{"formula": "HfO2(-111) (monoclinic, hydroxylated, 2.3 terminal OH nm⁻² + 2.3 bridging OH nm⁻²)", "case": "surface Hf atom (bonded to 6 O, and to Cl of the adsorbate; 1.6 Å below the adsorbate-free surface's top heavy atom; one of 3 alike) beside reacted SiCl4 (split into Cl3Si (on Hf and O) and Cl (on Hf)), adsorption density 0.76 nm⁻²", "xc": "HSE06 ΔSCF on r2SCAN+rVV10 geometries", "remark": "its lab check passed, but had no case like this; other products may be lower; less sure for a transition metal in a compound", "Hf 4f7/2 BE shift from the substrate signal [eV]": 0.35}